Simulation summary

compound  system  functional  remark  result
amorphous In-Zn oxide (In:Zn = 2:1)  O atom (bonded to 2 In and 2 Zn; 2.76 Å from the defect) at an O vacancy holding two H (charge 0; as two H on metals; the missing O was bonded to 1 In and 2 Zn; nearest metals Zn at 2.0 Å, In at 2.1 Å, Zn at 2.3 Å, In at 3.4 Å and In at 3.4 Å)  r2SCAN  not checked against measurements; a learned potential made the glass; with the core hole its sign may differ  O 1s binding energy shift without final-state effects, relative to the O average in the defect-free film 0.32 eV; change in the atom's initial-state O 1s binding energy on introducing the defect 0.09 eV
gas-phase reaction Cd(NEt2)2 → Cd(NEt2) + NEt2  -  a collision-limit estimate on CCSD(T)//PBE0-D3(BJ)  not checked against measurements; a large T1 diagnostic; the program warned about an electronic state  common logarithm of an upper bound on the high-pressure-limit rate constant in s⁻¹ at 200 °C -6.6; common logarithm of an upper bound on the high-pressure-limit rate constant in s⁻¹ at 300 °C -2.0; common logarithm of an upper bound on the high-pressure-limit rate constant in s⁻¹ at 400 °C 1.3
surface formed when 9.4 F atoms per nm² are added to clean Ge(100) with p(2×2) dimer buckling  recoil ejection of GeF from the surface, GeF launched outward along the surface normal as a whole with 5.927 eV, one trajectory, 2 Ge-Ge and 2 Ge-F bonds to the substrate, Ge 1.73 Å under the highest atom, 1.28 nm² surface cell, 0 K  r2SCAN molecular dynamics  -  atomic-sphere magnetic moment of the GeF group at t = 15.57 fs 0.00 μB; atomic-sphere magnetic moment of the GeF group at t = 32.73 fs 0.00 μB; atomic-sphere magnetic moment of the GeF group at t = 52.3 fs 0.00 μB; atomic-sphere magnetic moment of the GeF group at t = 75.19 fs 0.00 μB; atomic-sphere magnetic moment of the GeF group at t = 98.07 fs 0.00 μB; atomic-sphere magnetic moment of the GeF group at t = 120.95 fs 0.11 μB
polar o-phase (Pca21) HfO2 (111) layer between two grounded V (111) contacts  t = 6 cation planes, bcc V electrode adopting the film lattice, abrupt interfaces, monodomain, P counted from cubic fluorite, cation planes counted from the interface P points away from  r2SCAN+rVV10  not checked against measurements; an electrode reconstructed  layer-resolved density of states at E_F for cation layer 1 0.11 per eV per cation; layer-resolved density of states at E_F for cation layer 2 0.0051 per eV per cation; layer-resolved density of states at E_F for cation layer 3 0.00030 per eV per cation; layer-resolved density of states at E_F for cation layer 4 0.00034 per eV per cation; layer-resolved density of states at E_F for cation layer 5 0.0072 per eV per cation; layer-resolved density of states at E_F for cation layer 6 0.13 per eV per cation
metathesis reaction WOF4 + AlI3 → WOF3I + AlFI2 in the gas phase  -  r2SCAN-D4//ωB97X-D3(BJ)  not checked against measurements  ΔH_rxn at 298 K 4.7 kJ mol⁻¹
MgO(111) after surface hydroxylation, with 13.1 OH/nm² in bridging positions  Mo atom (bonded to 2 O and 2 Cl, and to O of the surface) of intact adsorbed MoO2Cl2, surface coverage 1.09 nm⁻²  HSE06 ΔSCF on r2SCAN+rVV10 geometries  its lab check passed, but had no case like this; its calibration, in a metal, may not carry over; a bond of the surface opens; less sure, as electrons probably drifted into a level that the hole pulls down; functionals disagree widely; less sure for a transition metal in a compound  Mo 3d5/2 core ionization energy (relative to the vacuum level of the surface with no adsorbate, calibrated using one experimental peak) 236.07 eV
GeH2(GeH3)-GeH3 + HO2⁻ reaction (aqueous Ge-Ge oxidation, cluster model of Ge)  one-step oxidation pathway at c_etchant = 1 M, model with 6 additional explicit H₂O  ωB97M-V/C-PCM//B3LYP-D4  this method missed its lab check; the change with temperature is unreliable; probably too high, as this functional overestimates saddles with a long O-O bond; ωB97M-V's barriers for Ge and SiGe are far above those from measured etch rates  log₁₀(k_TST/s⁻¹) per bond (80 °C, [etchant] = 1 M) -6.6
bond-switching model of amorphous SiO2 at normal density  reaction Si-O + HCl → Si-Cl + H-O of one molecule with one Si-O bond, for one 1.62 Å Si–O bond chosen for its low-energy transition state, attacked Si coordinated by 4 O, leaving O by 2 Si, Si–O–Si angle 122°  PBE0-D3(BJ) on r2SCAN+rVV10 geometries  the glass is a bond-switching model; the attacked bond doesn't fully break  calculated Γ-point band gap of the cell at the transition state 7.27 eV; calculated supercell band gap at Γ in the product state 7.24 eV